First-principles data

Crystal, Space group, System, Functional, Remark, Result
Ti(NH2)(HI)I2 adsorbed on N/Ti-terminated TiN(100), -, -, r2SCAN+rVV10//rev-vdW-DF2, "the same calculation in rev-vdW-DF2 missed its lab check; a bond is so stretched that an adsorbate may be little more than its pieces; some starts fell apart, so it may be short-lived", "formation energy referenced to solid Ti and gas-phase HI, NH₃ and H₂ -6.49 eV"
"loss of one Cl atom from adsorbed SiClI to the surface, forming SiI* and Cl*, on Si-terminated WSi₂(112) in the tetragonal phase", -, -, harmonic transition-state theory on r2SCAN+rVV10//rev-vdW-DF2, the same calculation in rev-vdW-DF2 missed its lab check on barriers, base-10 logarithm of the forward reaction rate constant in s⁻¹ at 200 °C 8.7; base-10 logarithm of the forward reaction rate constant in s⁻¹ at 300 °C 9.3; base-10 logarithm of the forward reaction rate constant in s⁻¹ at 400 °C 9.8; log10 of the backward rate constant in site⁻¹ s⁻¹ at 300 °C and unit coverages 6.1
polar orthorhombic (Pca21) ZrO2 with B on 6.25% of the cation sites and compensating vacancies on 1.56% of the O sites, -, "stress-free, one quasi-random Zr30B2O63 cell", r2SCAN+rVV10, not checked against measurements, direction-averaged optical permittivity 4.89
non-crystalline InGaZnO₄ formed by cooling at 3 kelvin per picosecond, -, "O atom (bonded to 1 In, 1 Ga and 2 Zn; to 1 Ga and 2 Zn without the defect; 3.91 Å from the defect) at interstitial H (charge -1; as H on metal; nearest metals Zn at 1.7 Å, Ga at 1.8 Å, Ga at 3.0 Å, Zn at 3.3 Å and Ga at 3.3 Å)", LAK on r2SCAN geometries, such values missed their lab check; a learned potential made the glass; usually not the lowest form at this charge; includes a lasting rearrangement of the glass, ¹⁷O QCC (C_Q) 2.74 MHz
diamond cubic Si, -, "Hfᵢ defect, charge +2, spin 1, about C3v symmetry, nucleus: Si with 4 Si at 2.33 to 2.44 Å and 1 Hf at 2.56 Å, 2.56 Å from the atom with the most spin", r2SCAN on HSE06 geometries, the ground state is unsure; the isotropic part lacks core polarization, isotropic HFCC of ²⁹Si 6.16 MHz; silicon-29 dipolar hyperfine coupling constant (A∥ − A_iso)/2 0.93 MHz
Sn in place of one Mo atom 4.4 Å below the Mo(110) surface, -, -, BEEF-vdW on rescaled rev-vdW-DF2 geometries, the same calculation in rev-vdW-DF2 missed its lab check on pure metals, "energy to substitute tin for molybdenum, with solid α-tin and solid molybdenum as reservoirs 0.68 eV"
ZrCl4 adsorbed on bare NiAl(110), -, "coverage 1.08 per nm², intact", r2SCAN+rVV10, -, net charge of the adsorbed species by Bader partitioning -0.93 e; adsorption-induced work function change -0.01 eV
gas-phase reaction Hf(CH3O)3Cp + SiF(OH)(OSiH3)2 → Hf(OSiF(OSiH3)2)(CH3O)3 + CpH, -, second reactant: a molecular model of a silanol beside a fluoride; surface modeled: silica, transition-state theory with Eckart tunneling on PW6B95-D3(BJ)//ωB97X-D3(BJ), not checked against measurements, log10 of the bimolecular rate constant in cm³/(molecule·s) at 100 °C (high-pressure limit) -21.8; log10 of the bimolecular rate constant in cm³/(molecule·s) at 200 °C (high-pressure limit) -21.2; log10 of the bimolecular rate constant in cm³/(molecule·s) at 300 °C (high-pressure limit) -20.7; log10 of the bimolecular rate constant in cm³/(molecule·s) at 400 °C (high-pressure limit) -20.3
gaseous NbCl4⁻, -, "triplet, anion of: niobium tetrachloride", ωB97X-D3(BJ), -, Nb–Cl interatomic distance (central atom to ligand) 2.368 Å; minimum Cl-Nb-Cl angle 109 deg; largest Cl–Nb–Cl bond angle 110 deg
(10-10)-oriented Co surface, P6₃/mmc, "17.0 Å thick slab, relaxed (1×1) surface cell, cleaved between planes 1.42 Å apart, topmost Co atom", DFT (PBEsol), -, outward relaxation relative to the bulk-terminated position -0.08 Å; displacement parallel to the surface from the ideal bulk site 0.00 Å; Bader charge 0.00 e; d_min(Co-Co) 2.39 Å; magnetic moment on the atom 1.80 Bohr magnetons
O vacancy near the amorphous HfO₂/amorphous InGaZn₄O₇ interface, -, "2.9 Å into the amorphous InGaZn4O7 from interface 2, total charge 0, reaction: the O vacancy + H2 → 2 H on its cations", RPBE, one path at one site in one model; not checked against measurements, backward barrier 1.18 eV
aqueous wet-etch step in which HF breaks the Ge-H bond of GeH₂(GeH₃)-H (a cluster model for germanium), -, "explicit solvation by 3 extra waters, 1 molar etchant, direct channel, not via an adduct", ωB97M-V/C-PCM//B3LYP-D4, this method missed its lab check; ωB97M-V's barriers for Ge and SiGe are far above those from measured etch rates, "largest free energy barrier at 25 °C measured from the reactants or any preceding minimum 154.5 kJ/mol; log10 k (Eyring, per bond, k in s⁻¹, 25 °C, 1 M etchant) -14.3"
monoclinic HfO₂, -, "Ruᵢ defect, μ_tot(q = -1) = 1 μB, μ_tot(q = -2) = 0 μB", DD-r2SCAN, one charge is never the lowest (negative U), E(-/2-) - E_VBM 5.34 eV; E_CBM - E(-/2-) 1.24 eV
O atom loss from gaseous MnOBr₂ to form MnBr₂, -, -, r2SCAN-D4//ωB97X-D3(BJ), not checked against measurements, ΔE_diss(0 K) 3.31 eV
H-covered GaN(0001) surface with (2×2) periodicity and N adatoms, -, "reaction GaCl3(g) + H* → GaCl2* + HCl(g) (exchange with a surface group; the molecule's Cl atom bonds to the surface group's H atom, and the rest of the molecule stays on the surface) at a surface N adatom, surface cell area 1.05 nm²", transition-state theory on HSE06-D3(BJ)//r2SCAN+rVV10, not checked against measurements; the products lie above the transition state; the saddle may be that of another motion, "lg(k/s⁻¹), adsorbed state → TS, at 700 °C -2.8; lg(k/s⁻¹), adsorbed state → TS, at 900 °C 0.1; lg(k/s⁻¹), adsorbed state → TS, at 1100 °C 2.1"
Si₄O₅N₂ layer on Si(001), -, "Si dangling bond (backed by three Si, a model of the Pb1 centre) near the interface, 1.0 Å into the Si from interface 2, total charge 0, reaction: Si-H + H2O → Si-OH + H2", DFT (r2SCAN), one path at one site in one model; the bonds that change differ from those named; not checked against measurements, barrier for the forward reaction 2.10 eV
adsorbate-free Ir(111), -, "intact adsorbed EtCOOH, adsorbate coverage of 0.98 per nm²", r2SCAN on r2SCAN+rVV10 geometries, -, adsorbate-modified work function 4.48 eV
amorphous TiO2 with 4.1 OH per nm², -, "reaction RuCp2 → Ru(C5H5)* + C5H5* (RuCp2 = bis(cyclopentadienyl)ruthenium), 1.46 nm² cell, gas at 10 Pa", transition-state theory on r2SCAN+rVV10, this method missed its lab check on sticking probabilities; a higher saddle may lie on the way; one patch of a glass that a learned potential made; the saddle covers only part of the step; with estimated vibrations, base-10 logarithm of the Arrhenius A factor for reaction from the adsorbed precursor state in s⁻¹ at 250 °C 11.6; log10(k/s⁻¹) from the adsorbed state at 250 °C -10.4
amorphous In-Ga-Zn oxide (In:Ga:Zn = 4:1:1), -, "O atom (bonded to 1 In and 2 Zn at 1.82 to 2.06 Å), defect-free, quenched sample 2", r2SCAN with semicore states, such values missed their lab check; a learned potential made the glass, ¹⁷O QCC (C_Q) 3.75 MHz
amorphous In-Ga-Zn oxide (In:Ga:Zn = 3:1:1), -, nearest metal to an H on metal at an O vacancy holding one H (charge +1), HSE06 ΔSCF on r2SCAN geometries, not checked against measurements; a learned potential made the glass, Ga 2p ΔBE spread (1σ over the 4 selected sites that are Ga) 0.26 eV
CHCHCCH(ads) → CHCHC(ads) + CH(ads) on Rh(211), -, -, RPBE//rev-vdW-DF2, -, activation energy from the adsorbed reactant 0.57 eV
pre-reaction complex of the gas-phase silylation AlCl₃ + Si₂H₆ → Al(SiH₃)Cl₂ + SiH₃Cl, -, total electron spin 0, PBE0-D3(BJ)//ωB97X-D3(BJ), not checked against measurements, "enthalpy minus the summed enthalpies of the isolated reactants, all at 298 K -35.8 kJ/mol"
amorphous SiO2 with 4.1 OH per nm², -, "C atom (in a molecule with no bond to the surface; bonded to 3 H and C; one of 2 alike) of intact adsorbed acetone, coverage 0.69 per nm²", PBEsol ΔSCF on r2SCAN+rVV10 geometries, "not checked against measurements; one small patch, and a learned potential made the glass; the surface is metastable, as it has a lower form; at best metastable, as a reacted form is lower", core-level C 1s binding-energy shift (relative to C bonded to 3 H and C in gaseous acetone) -0.14 eV
AlN in non-crystalline form, -, "one H2O molecule, lowest-energy interstitial site of one cell, centre 2.48 Å from the nearest pristine host atom, shortest contact with the host H···N 1.62 Å", r2SCAN on r2SCAN+rVV10 geometries, "not checked against measurements; a learned potential made the glass; bonds of the glass change; for the intact gas, which may also react with the glass", incorporation energy relative to the isolated gas species (negative if bound) -0.04 eV
clean α-Al₂O₃(0001) surface, -, "band of the Si-O stretch of O bonded to three Al and Si (mixed with the skeletal bend at Al bonded to six O; symmetric Al-O stretch of O bonded to three Al and Si; one mode per cell) at the reacting site after the step SiMe3(NMe2) → SiMe3* + NMe2*, 1.4 nm² supercell", DFT (PBEsol), "not checked against measurements; the product may have lower forms; less sure, as it couples to atoms that were held; rough, from few k-points", in-plane IR intensity per cell (x + y) 83 km/mol
"gaseous N,N'-diisopropyl-N'',N''-dimethylguanidine (Hguan)", -, "C atom (bonded to 3 H and C; C-C 1.53 Å; one of 2 alike), single molecule in vacuum", r2SCAN+rVV10, -, internuclear distance of the carbon-hydrogen bond 1.09 Å
am-In₂O₃, -, "O atom (bonded to 3 In; 3.51 Å from the defect) at an O vacancy holding one H (charge -1; as H on metal; the missing O was bonded to 3 In; nearest metals In at 2.1 Å, In at 2.4 Å, In at 2.5 Å, In at 3.2 Å and In at 3.6 Å)", LAK on r2SCAN geometries, "such values missed their lab check; a learned potential made the glass; it may ionize in a larger cell; metals trap two of the electrons, and in HSE06 such forms are almost never as stable as charge +1; includes a lasting rearrangement of the glass", ¹⁷O QCC (C_Q) 4.20 MHz
"loss of one Cl atom from adsorbed SiH₂Cl to the surface, forming SiH₂* and Cl*, on Si-terminated MoSi₂(112) in the tetragonal phase", -, -, harmonic transition-state theory on rev-vdW-DF2, this method missed its lab check on barriers; the saddle is mainly another motion than the bond's breaking, base-10 logarithm of the forward reaction rate constant in s⁻¹ at 200 °C 4.5; base-10 logarithm of the forward reaction rate constant in s⁻¹ at 300 °C 5.8; base-10 logarithm of the forward reaction rate constant in s⁻¹ at 400 °C 6.8; log10 of the backward rate constant in site⁻¹ s⁻¹ at 300 °C and unit coverages 2.0
gas-phase dissociative electron attachment e⁻ + GeMe3(dmae) → GeMe2(dmae)⁻ + CH3, -, dmae: 2-dimethylaminoethoxo, ωB97M-V//ωB97X-D3(BJ), not checked against measurements, 0 K thermochemical threshold energy 1.80 eV
aqueous cleavage of the Si-O bond of SiF2-O in the ring SiF2O(SiH2O)4 (a cluster model of SiO2) by water (helped by H3PO4), -, "3 additional explicit water molecules, 1 M etchant, associative mechanism", r2SCAN-D4/SMD//B3LYP-D4, "this method missed its lab check; in ωB97M-V/SMD it lies below a neighboring minimum, so is no barrier from that side", free energy of the hydrogen-transfer transition state TS2 with respect to the isolated reactants at 25 °C 33.3 kJ/mol
wurtzite ZnO with Mg on 66.7% of the cation sites, -, "(0001) film at -1% biaxial strain, one quasi-random Mg32Zn16O48 cell", DFT-LDA, not checked against measurements, "κ_⊥ (static, perpendicular to c, fixed strain) 6.30; c-axis static dielectric constant, strain-clamped 7.25"
Bi on Se's site in free-standing monolayer 2H-WSe2, -, -, r2SCAN+rVV10, -, charge state with the lowest formation energy at midgap E_F -1 e